First-principles data

HSE run on Ga2Al5N7 (C2/m) finished: theoretical width of the largest electronic gap close to E_F = 4.416 eV, theoretical energy gap between occupied and unoccupied states = 4.416 eV
r²SCAN run on monoclinic Ti2Sn2S5Se3 (Cm) finished: theoretical width of the largest electronic gap close to E_F = 0.247 eV, theoretical energy gap between occupied and unoccupied states = 0.247 eV
HSE run on In4Se3S, 2D slab finished: theoretical width of the largest electronic gap close to E_F = 2.388 eV, theoretical energy gap between occupied and unoccupied states = 2.388 eV
DD-r²SCANH run on triclinic PdSe6Br2 (P-1), substitutional S on the Br site, 1 of 6 replaced (remark: doubtful) finished: theoretical width of the largest electronic gap close to E_F = 0.871 eV
HSE run on perovskite yttrium scandate, substitutional Fe on the Sc site, dopant: Fe, 12.5% (remark: doubtful: two programs disagree under PBEsol) finished: theoretical width of the largest electronic gap close to E_F = 3.862 eV, theoretical energy gap between occupied and unoccupied states = 3.862 eV, total magnetization of the cell = 5 μ_B, largest on-site spin moment = 4.173 μ_B [experiment: YScO3 (amorphous): band gap 6.0 eV (film)]
SCAN0 run on orthorhombic CaV2O5 (Pmmn) (remark: not the ground state) finished: theoretical width of the largest electronic gap close to E_F = 4.464 eV, theoretical energy gap between occupied and unoccupied states = 4.464 eV, largest on-site spin moment = 1.024 μ_B
HSEsol run on orthorhombic magnesium sulphide (MgS) (Pmmn), neutral missing S atom (site 1 of 2), cell size N_atoms = 72 finished: theoretical width of the largest electronic gap close to E_F = 2.850 eV, theoretical energy gap between occupied and unoccupied states = 2.850 eV
HSE run on rhombohedral Mg2MoInO6 (R3), substitutional Be on the Mg site (site 1 of 2), 1 of 8 replaced finished: theoretical width of the largest electronic gap close to E_F = 1.887 eV, theoretical energy gap between occupied and unoccupied states = 1.363 eV, total magnetization of the cell = 4 μ_B, largest on-site spin moment = 0.850 μ_B
evGW@r²SCAN run on rhombohedral Ga3N2P (R3) finished: theoretical width of the largest electronic gap close to E_F = 1.031 eV, theoretical energy gap between occupied and unoccupied states = 1.031 eV
HSE run on tetragonal In4P2AsSb (P-4m2), neutral P-on-Sb antisite defect, cell size N_atoms = 32 finished: theoretical width of the largest electronic gap close to E_F = 0.449 eV, theoretical energy gap between occupied and unoccupied states = 0.449 eV
rev-vdW-DF2 run on SiSe2 (P21/c), Cr substituting for Si (site 1 of 2), 1 in 8 (remark: doubtful) finished: theoretical width of the largest electronic gap close to E_F = 0.555 eV [experiment: undoped SiSe2 (phase not stated): band gap 2.4 eV]
evGW0@PBEsol run on monoclinic In2GaBP4 (Pm), substitutional As on the P site (site 4 of 4), 1 of 16 replaced finished: theoretical width of the largest electronic gap close to E_F = 0.807 eV, theoretical energy gap between occupied and unoccupied states = 0.807 eV
r²SCAN run on orthorhombic Cd2GeAs4 (Pnma), substitutional Al on the Ge site, 1 of 4 replaced finished: theoretical width of the largest electronic gap close to E_F = 0.449 eV, theoretical energy gap between occupied and unoccupied states = 0.000 eV
HSE run on cubic silver tetracyanoborate (AgBC4N4) (P-43m), substitutional Cu on the B site, 1 of 4 replaced finished: theoretical width of the largest electronic gap close to E_F = 2.959 eV, theoretical energy gap between occupied and unoccupied states = 2.959 eV
r²SCAN+D4 run on orthorhombic barium zincate (BaZnO2) (Cmcm) finished: theoretical width of the largest electronic gap close to E_F = 2.858 eV, theoretical energy gap between occupied and unoccupied states = 2.858 eV
LDA run on tetragonal Ag3CuCl4 (I-42m) finished: theoretical width of the largest electronic gap close to E_F = 0.361 eV, theoretical energy gap between occupied and unoccupied states = 0.361 eV
HSE run on CdHgS2 (Pna21) finished: theoretical width of the largest electronic gap close to E_F = 1.317 eV, theoretical energy gap between occupied and unoccupied states = 1.317 eV
HSE run on LiLaC2O6 (C2/c), Cl substituting for O (site 3 of 3), 1 in 24 finished: theoretical width of the largest electronic gap close to E_F = 3.301 eV, theoretical energy gap between occupied and unoccupied states = 3.301 eV, total magnetization of the cell = 1 μ_B, largest on-site spin moment = 0.233 μ_B
LDA run on orthorhombic GaAlB2As4 (Amm2), substitutional In on the Al site, 1 of 4 replaced finished: theoretical width of the largest electronic gap close to E_F = 0.683 eV, theoretical energy gap between occupied and unoccupied states = 0.683 eV
MS-B86bl run on tetragonal Zn3S2Se (I-4m2), substitutional In on the Zn site (next to 4 S), 1 of 15 replaced finished: theoretical width of the largest electronic gap close to E_F = 1.544 eV, theoretical energy gap between occupied and unoccupied states = 0.000 eV
r²SCANh run on tetragonal MgBeSn2As4 (I-4) finished: theoretical width of the largest electronic gap close to E_F = 1.364 eV, theoretical energy gap between occupied and unoccupied states = 1.364 eV
DD-PBE0 run on trigonal MgCd5S6 (P3m1) finished: theoretical width of the largest electronic gap close to E_F = 2.725 eV, theoretical energy gap between occupied and unoccupied states = 2.725 eV
LDA run on monoclinic TiGeO4 (Cm) finished: theoretical width of the largest electronic gap close to E_F = 2.335 eV, theoretical energy gap between occupied and unoccupied states = 2.335 eV
GGA-PBEsol run on Cd5S2Se3 (I-4m2), neutral Cd vacancy (next to 4 S), 30-atom cell finished: theoretical width of the largest electronic gap close to E_F = 0.882 eV, theoretical energy gap between occupied and unoccupied states = 0.000 eV
HSE06+D3(BJ) run on monoclinic Ga8TeSe3S4 (Pm), neutral missing Se atom (site 1 of 3), cell size N_atoms = 32 finished: theoretical width of the largest electronic gap close to E_F = 0.805 eV, theoretical energy gap between occupied and unoccupied states = 0.805 eV
r²SCAN run on monoclinic Cd6SSeTe4 (Cm) finished: theoretical width of the largest electronic gap close to E_F = 0.855 eV, theoretical energy gap between occupied and unoccupied states = 0.855 eV
rev-vdW-DF2 run on rhombohedral Mg2Zn5S7 (R3m) finished: theoretical width of the largest electronic gap close to E_F = 2.202 eV, theoretical energy gap between occupied and unoccupied states = 2.202 eV
HISS run on monoclinic ZnN6 (C2), neutral missing N atom (site 8 of 8), cell size N_atoms = 42 finished: theoretical width of the largest electronic gap close to E_F = 3.291 eV, theoretical energy gap between occupied and unoccupied states = 3.291 eV, total magnetization of the cell = 1 μ_B, largest on-site spin moment = 0.220 μ_B
HSE run on rhombohedral Na2ScAgF6 (R3) finished: theoretical width of the largest electronic gap close to E_F = 5.262 eV, theoretical energy gap between occupied and unoccupied states = 5.262 eV
HSE run on tetragonal MgCdZn2S4 (I-42m), substitutional Cu on the Zn site, 1 of 8 replaced finished: theoretical width of the largest electronic gap close to E_F = 2.487 eV, theoretical energy gap between occupied and unoccupied states = 0.000 eV, total magnetization of the cell = 1 μ_B, largest on-site spin moment = 0.356 μ_B
HSE run on monoclinic ScAlN2 (P2/m) finished: theoretical width of the largest electronic gap close to E_F = 1.908 eV, theoretical energy gap between occupied and unoccupied states = 1.908 eV
r²SCAN+D3(BJ) run on trigonal ZrSn3S8 (P-3m1), substitutional Br on the S site (site 4 of 4), 1 of 24 replaced (remark: doubtful: the moment doesn't fit the electron count, so bands are partly filled on this k-mesh) finished: theoretical width of the largest electronic gap close to E_F = 0.914 eV, theoretical energy gap between occupied and unoccupied states = 0.000 eV